| crystal | space group | method | atomic volume [Å³/atom] |
|---|---|---|---|
| Pb3SnTe4 | P4/mmm | PBE | 35 |
| Pt4Pd | C2/m, monoclinic | EAM (force field) | 15 |